DFT results

When Ge3Sn3N8 (C2) is calculated with PET-OMat-S (machine-learned potential), the bulk modulus is 125 GPa.